Simulation summary

surface reaction SiH4* → SiH3* + H* over Mo(321) in the presence of 1.8 adsorbed acac groups per nm², 1.67 nm² cell, acac: acetylacetonate by r²SCAN+rVV10//rev-vdW-DF2 (remark: not checked against measurements; an adsorbed state may be short-lived; it may split as it lands; the layer has a lower arrangement that the search missed) -> surface reaction energy ΔE, each adsorbate in its own cell -2.01 eV
reaction CH3CH2CH3* → CH3CH2CH2* + H* on Al-terminated D023-ZrAl3(110) by RPBE//rev-vdW-DF2 -> TS energy vs. gas-phase reactant 1.66 eV
amorphous phase of In-Ga-Zn-O with 2:1:3 cation stoichiometry, Ga atom (bonded to 5 O; 3.99 Å from the defect) at an O vacancy holding one H (charge +1; as H on metal; the missing O was bonded to 1 Ga and 2 Zn; nearest metals Ga at 1.8 Å, Zn at 1.9 Å, Zn at 2.1 Å, Zn at 2.9 Å and Ga at 3.3 Å) by r2SCAN (remark: not checked against measurements; a learned potential made the glass; without the cell's charged background, about 0.2 eV higher per unit of positive charge; with the core hole its sign may differ) -> Ga 1s XPS binding energy shift (initial-state approximation) referenced to the mean of all Ga sites in the defect-free film 0.35 eV, initial-state Ga 1s core-level binding energy shift relative to the same atom in the defect-free structure 0.17 eV
surface reaction Ir(MeNC(Me)NMe)(CO)2(a) → Ir(CH3NC(CH3)NCH2)(CO)2(a) + H(a) on Ir(111) with a preadsorbed CO density of 5.6 nm⁻², 1.61 nm² cell, Me-amd: N,N'-dimethylacetamidinate by RPBE//rev-vdW-DF2 (remark: it binds differently on the clean surface) -> transition-state energy relative to that on the clean surface, both referenced to the gas phase 2.16 eV
TiB2 (P6/mmm), dissolved Os, rich limits set by the pure elements or spontaneous vacancies, ignoring other compounds by optB86b-vdW on r²SCAN geometries (remark: not checked against measurements; may not be converged with the cell's size; this route is in doubt) -> equilibrium E_a for interstitial diffusion from the ground-state site, Ti-rich 8.09 eV, equilibrium E_a for interstitial diffusion from the ground-state site, B-rich 11.38 eV
gaseous Ru(C6H6)(cod), name: (benzene)(1,5-cyclooctadiene)ruthenium by binary-encounter-Bethe (BEB) theory on G0W0 levels//ωB97X-D3(BJ) (remark: not checked against measurements) -> electron-impact total ionization cross section (TICS) at 8 eV 0.655 Å², electron-impact total ionization cross section (TICS) at 10 eV 2.69 Å², electron-impact total ionization cross section (TICS) at 12 eV 5.41 Å², electron-impact total ionization cross section (TICS) at 15 eV 11.0 Å², electron-impact total ionization cross section (TICS) at 20 eV 20.8 Å², electron-impact total ionization cross section (TICS) at 30 eV 34.3 Å²
dissociation of adsorbed CH2N into CH2* and N* on Al-terminated NiAl(100) by harmonic transition-state theory on rev-vdW-DF2 (remark: this method missed its lab check on barriers) -> base-10 logarithm of the forward reaction rate constant in s⁻¹ at 200 °C 0.1, base-10 logarithm of the forward reaction rate constant in s⁻¹ at 300 °C 2.5, base-10 logarithm of the forward reaction rate constant in s⁻¹ at 400 °C 4.1, log10 of the backward rate constant in site⁻¹ s⁻¹ at 300 °C and unit coverages -7.4
ZrHfO4 (Pc), substitutional Y on the Hf site next to substitutional Mg on the Hf site, polar orthorhombic phase, Hf and Zr in alternate (001) planes, charge -1, atom: O with 1 O at 1.51 Å, 1 Mg at 1.99 Å, 1 Zr at 2.22 Å and 1 Y at 3.05 Å, 2.0 Å from the defect by r2SCAN -> O Bader charge q (ground state) -0.75 e, Bader charge difference Δq of O (defective minus pristine crystal) 0.57 e
Re (P6_3/mmc), substitutional Cr by r2SCAN (remark: not checked against measurements) -> Cr defect formation energy (reference: elemental bulk Cr) 0.82 eV
amorphous In-Zn mixed oxide with a molar In-to-Zn ratio of 2:1, O atom (of a hydroxyl; neighbours Zn at 1.96 Å (which has 4 O), Zn at 2.06 Å (4 O), In at 2.24 Å (5 O); H at 0.979 Å; 0.98 Å from the defect) at interstitial H (charge -1; as a hydroxyl; nearest metals Zn at 2.2 Å, In at 2.3 Å, In at 2.4 Å, In at 2.6 Å and Zn at 2.7 Å) by r2SCAN (remark: such values missed their lab check; a learned potential made the glass; it may ionize in a larger cell; metals trap two of the electrons, and in HSE06 such forms are almost never as stable as charge +1; includes a lasting rearrangement of the glass; the sign means little, as η is near 1) -> ¹⁷O C_Q 5.88 MHz, quadrupolar asymmetry parameter η_Q 0.85
interstitial O near the SiO2/Si(001) interface, 0.4 Å into the Si from interface 1, bonded to 2 Si at charge +2, bonded to 2 Si at charge -2, Fermi level at the VBM of Si, against O2 molecules by HISS (remark: one site in one model; includes a wider rearrangement of the stack; its rebonding leaves an atom further out short of a bond; not checked against measurements) -> E_f (q = -1) -0.30 eV, E_f (q = -2) 1.34 eV
amorphous SiO2 with a surface OH density of 4.1 nm⁻², Cl atom (in Cl4W; bonded to W; one of 4 alike) of the adsorbed product of the step O-H* + O-WCl5* → (O)2WCl4* + HCl (earlier: WCl6 binds at O-H and loses Cl as HCl), coverage 0.69 per nm² by r²SCAN on r²SCAN+rVV10 geometries (remark: one small patch, and a learned potential made the glass; the surface is metastable, as it has a lower form; the product may have lower forms; less sure, as electrons probably drifted into a level that the hole pulls down) -> Bader charge of Cl with the core hole (hole charge included) 0.11 e, core-hole-induced increase in the adsorbate's Bader electron count (overestimates CT) 0.24
the reactant complex of the gas-phase protolysis Mo(OH)3Cl2 + H2O → Mo(OH)4Cl + HCl, doublet by ωB97X-D3(BJ) -> relative entropy at 298 K and 1 bar (vs. separated reactants) -137.2 J/(mol K), Hirshfeld group charge Q of the atoms originating from the first reactant -0.17 e, summed atomic spin populations Σρ_spin of the reactant 1 fragment 0.99
α-Al2O3 (R-3c), Ga on Al's site next to interstitial H, net spin 1 μB at charge 0 and 0 μB at charge -1 by DD-r²SCAN (remark: one charge is never the lowest (negative U); such values missed their lab check) -> energy released on relaxing charge state 0 from the equilibrium geometry of charge state -1 to its own 2.35 eV, dimensionless Huang–Rhys coupling constant S for the defect relaxing in charge state 0 from its charge -1 geometry 50, energy of the effective phonon mode at charge 0, 1D configuration coordinate for the 0/-1 transition 42 meV, energy released on relaxing charge state -1 from the equilibrium geometry of charge state 0 to its own 2.48 eV, dimensionless Huang–Rhys coupling constant S for the defect relaxing in charge state -1 from its charge 0 geometry 49, energy of the effective phonon mode at charge -1, 1D configuration coordinate for the 0/-1 transition 46 meV
a 3-atom Fe cluster on bare TaC(100), lowest form found, unreacted with the surface by r²SCAN+rVV10 (remark: this method missed its lab check) -> −E_form per atom of the adsorbed cluster, relative to isolated adatoms (positive = stable) 0.49 eV, detachment energy of one atom to an isolated adatom 0.75 eV, E_f/atom, referenced to the bulk metal 1.21 eV, E_b/n relative to isolated gas-phase atoms (positive = bound) 3.68 eV
wurtzite AlN (P6_3mc), N-site vacancy next to substitutional S on the N site, charge -1, spin 1/2, about C1 symmetry, nucleus: N with 4 Al at 1.84 to 1.93 Å, 4.37 Å from the atom with the most spin by r²SCAN on HSE06 geometries -> quadrupolar coupling constant C_Q for nitrogen-14 -0.43 MHz, local spin population from Voronoi analysis 0.039 electrons
reaction CoH(PF3)4(g) + 2 SiH2Cl2(g) → CoSi2(s) + 4 PF3(g) + 1/2 H2(g) + 4 HCl(g) by optB88-vdW//rev-vdW-DF2 (remark: this method missed its lab check, putting depositions too far uphill) -> electronic contribution to the reaction energy 3.86 eV, reaction free energy ΔG(T = 200 °C, p_i = 1 bar for each gas) -0.20 eV, reaction free energy ΔG(T = 300 °C, p_i = 1 bar for each gas) -0.97 eV, reaction free energy ΔG(T = 400 °C, p_i = 1 bar for each gas) -1.74 eV
amorphous In-Zn oxide (In:Zn = 5:1), In atom (bonded to 5 O; 2.31 Å from the defect) at an O vacancy (charge +2; the missing O was bonded to 3 In and 1 Zn; nearest metals In at 2.2 Å, In at 2.3 Å, Zn at 2.7 Å, In at 2.7 Å and In at 3.4 Å) by r2SCAN (remark: not checked against measurements; a learned potential made the glass; without the cell's charged background, about 0.2 eV higher per unit of positive charge; with the core hole its sign may differ) -> In 1s XPS binding energy shift (initial-state approximation) referenced to the mean of all In sites in the defect-free film 0.20 eV, initial-state In 1s core-level binding energy shift relative to the same atom in the defect-free structure 0.00 eV
tetragonal TiSrO3 (I4/mcm), Ti-site vacancy, net spin 1 μB at charge -1 and 0 μB at charge -2, in a metastable form at charge -2 by HSE06 + one-dimensional multiphonon theory (remark: one charge is never the lowest (negative U); depends on the cell's size; may include a distortion of the host itself; from an extrapolated curve; other routes probably dominate; depends on where the coupling is taken; such values missed their lab check badly, and real capture can be far faster) -> direct MPE hole capture cross section at 300 K (initial charge -2) 2.7e-17 cm², direct MPE hole capture cross section at 150 K (initial charge -2) 4e-17 cm², direct MPE hole capture cross section at 450 K (initial charge -2) 2.2e-17 cm², C_p (300 K, direct multiphonon capture, defect charge q = -2 before capture) 1.8e-10 cm³/s, activation energy of the hole capture cross section near 300 K for charge state -2 -0.01 eV
2H-WSe2 (P63/mmc), Cl on Se's site next to a vacancy of Se, 2H polytype, at the measured lattice, charge -1, Cs symmetry by PBEsol -> ⟨d(Cl–W)⟩ over 3 W neighbors of the defect Cl 2.412 angstrom
first-formed intermediate in the aqueous reaction of H3PO4 with the InN model cluster InCl2(H2O)-NHIn(OH)2(H2O) that cleaves the indium–nitrogen bond, 3 further explicit waters, etchant at 1 mol/L, a path on which the metal first binds the new group; at this point: with the bond whole and a new group other than water on the metal by ωB97M-V/SMD//B3LYP-D4 -> In-N Wiberg bond order (bond to the leaving group) 0.43, central In atomic charge (IAO) 1.29 e, IAO-derived partial atomic charge on the N being displaced -1.00 e
In2O3 (amorphous), O atom (of a hydroxyl; neighbours In at 2.22 Å (which has 5 O), In at 2.30 Å (6 O), In at 2.38 Å (6 O); H at 0.980 Å; 0.98 Å from the defect) at interstitial H (charge +1; as a hydroxyl; nearest metals In at 2.4 Å, In at 2.6 Å, In at 2.7 Å, In at 2.9 Å and In at 3.0 Å) by r2SCAN (remark: such values missed their lab check; a learned potential made the glass) -> ¹⁷O C_Q -4.73 MHz, quadrupolar asymmetry parameter η_Q 0.17
inward migration of atomic nitrogen at the (0001) surface of titanium, 1.9 N atoms/nm², from its most stable site up to 2.15 Å deep to that 2.15 to 4.3 Å deep by rev-vdW-DF2 + harmonic transition-state theory (remark: this method missed its lab check; magnetic, but relaxed without spin) -> decimal logarithm of the rate constant k in reciprocal seconds at 200 °C -3.6, decimal logarithm of the rate constant k in reciprocal seconds at 300 °C -0.7, decimal logarithm of the rate constant k in reciprocal seconds at 400 °C 1.4
amorphous phase of In-Ga-Zn-O with 1:1:2 cation stoichiometry, O atom (neighbours Zn at 1.96 Å (which has 4 O), Ga at 2.03 Å (5 O), In at 2.11 Å (6 O), In at 2.29 Å (5 O); 2.42 Å from the defect) at interstitial H (charge -1; as H on metal; nearest metals Ga at 1.7 Å, Zn at 2.2 Å, In at 2.2 Å, Zn at 2.8 Å and In at 3.1 Å) by HSE06 ΔSCF on r²SCAN geometries (remark: not checked against measurements; a learned potential made the glass; usually not the lowest form at this charge; without the cell's charged background, about 0.2 eV higher per unit of positive charge) -> O 1s binding energy relative to the average for oxygen in the defect-free film -0.57 eV
AlTi2C (P6_3/mmc), Sn diffusion by exchange with a vacancy, on Al's site, paired with a vacancy of Al by PBEsol on r²SCAN geometries (remark: not checked against measurements) -> solute–vacancy binding energy (positive = attractive) 0.13 eV
interstitial Cl beneath the N-terminated (10-11) surface of ε-TaN, 1.2 Cl atoms/nm², most stable site 2.15 to 4.3 Å deep by r²SCAN+rVV10 on rescaled rev-vdW-DF2 geometries (remark: the same calculation in rev-vdW-DF2 missed its lab check on pure metals; metastable, as a structure with a displaced host atom lies lower) -> energy change on inserting one Cl atom into the solid from gaseous HCl with evolution of ½ H2 gas (negative if energy is released) 7.56 eV, energy with respect to surface-adsorbed Cl 10.18 eV
ZnO (P63mc) with V on 6.25% of the Zn sites (2.6×10²¹ cm⁻³), periodic array of neutral dopants, at the undoped r2SCAN lattice by r2SCAN (remark: not checked against measurements) -> direction-averaged linear strain of the lattice at zero stress 0.393 %, fractional change in the c lattice constant if the supercell were relaxed 0.322 %, linear strain transverse to c on releasing the cell constraint 0.428 %, (Δa/a)/N_dopant 1.48 Å³, theoretical strain-induced band-gap shift (dopant lattice strain only) -0.016 eV
GaF3(01-12) surface at a six-coordinate site, reaction Ga* + 3 F* + SiBr4(g) → Ga vacancy + GaF2Br(g) + SiFBr3(g) at a top Ga atom (originally bonded to 6 F), 2.01 nm² cell by r²SCAN+rVV10 (remark: this method missed its lab check on which materials etch) -> overall reaction energy, normalized per atom removed 3.55 eV
initially clean Al(111) with 21.8 F atoms added per nm², recoil ejection of AlF from the surface, kick along the outward normal to the group AlF as a whole with ligands that it shared with its neighbours, which has 3 Al-Al, 5 Al-F and 1 F-Al bonds to the surface and whose Al lies 1.01 Å below the highest atom, 0.83 nm² cell at 0 K, one trajectory after a recoil of 12.74 eV by r²SCAN molecular dynamics -> angle of departure from the surface normal as the recoiling AlF3 comes clear 9 deg, E_∥ of AlF3 as it clears the surface 0.03 eV, rovibrational kinetic energy of AlF3 as it clears the surface 0.45 eV, substrate kinetic energy as AlF3 escapes from the surface 2.79 eV, largest slab-atom displacement at the moment the ejected AlF3 comes clear 4.51 angstrom
rhombohedral TiBaO3, substitutional Mg on the Ba site by DD-RSH-CAM (remark: this charge state isn't settled) -> r_min(Mg–O), charge state q = +4 2.07 angstrom, magnesium displacement from the lattice site in the +4 charge state 0.84 angstrom
Ni2Al3 (P-3m1), Y migration by the vacancy mechanism, on Ni's site, paired with a vacancy of Ni by r2SCAN (remark: not checked against measurements; activation energies built on it missed their lab check) -> migration energy in the (001) plane 3.35 eV, upper bound on the migration barrier for three-dimensional diffusion 3.60 eV, highest saddle-point energy for solute jumps, relative to the most stable solute–vacancy pair 3.35 eV
HCl* → Cl* + H* on Al-terminated Al3Ta(110) with 9.3 C/nm² precoverage, 1.4 nm² cell by harmonic transition-state theory on rev-vdW-DF2 (remark: this method missed its lab check on clean surfaces' barriers; the surface itself rearranges; an adsorbed state may be short-lived; the layer has a lower arrangement that the search missed; the barrier may be far too high, as the path may not begin at the reactant's lowest pose; the layer rearranges into a higher form than its reference, and a lower one may exist; the search may have missed a lower arrangement of the layer; may include a further rebuilding of the surface) -> base-10 logarithm of the forward reaction rate constant in s⁻¹ at 200 °C 7.4, base-10 logarithm of the forward reaction rate constant in s⁻¹ at 300 °C 8.2, base-10 logarithm of the forward reaction rate constant in s⁻¹ at 400 °C 8.8